Simulation summary

Task: estimate the r2SCAN result for MoCrNiIr (space group Pmmm).
Answer: lightness in the CIE L*a*b* color space 85, colour parameter a* 0.00, yellowness (b*) -1 and metric chroma C*_ab 1

Q: What does r2SCAN give for Fe5Sn (space group Cmmm)?
A: The lightness in the CIE L*a*b* color space is 79, the colour parameter a* is 2, the yellowness (b*) is 4 and the metric chroma C*_ab is 4.

Task: estimate the r2SCAN result for YPdPtIn (space group P-6m2).
Answer: lightness in the CIE L*a*b* color space 73, colour parameter a* 4, yellowness (b*) 5 and metric chroma C*_ab 7

Q: What does r2SCAN give for MnFe5 (space group Cmmm)?
A: The lightness in the CIE L*a*b* color space is 75, the colour parameter a* is 0.00, the yellowness (b*) is 2 and the metric chroma C*_ab is 2.

Task: estimate the r2SCAN result for LaZnGeO (space group P4/nmm).
Answer: lightness in the CIE L*a*b* color space 62, colour parameter a* -3, yellowness (b*) -18 and metric chroma C*_ab 19

Task: estimate the r2SCAN result for Hf6ZnGa2 (space group P-62m).
Answer: lightness in the CIE L*a*b* color space 80, colour parameter a* -4, yellowness (b*) 7 and metric chroma C*_ab 8

Q: What does r2SCAN give for Ca2MgRh2In3 (space group Cm)?
A: The lightness in the CIE L*a*b* color space is 78, the colour parameter a* is 2, the yellowness (b*) is 6 and the metric chroma C*_ab is 6.

Q: What does r2SCAN give for Hf3IrAl3Ge2 (space group P-62m)?
A: The lightness in the CIE L*a*b* color space is 78, the colour parameter a* is -2, the yellowness (b*) is 8 and the metric chroma C*_ab is 8.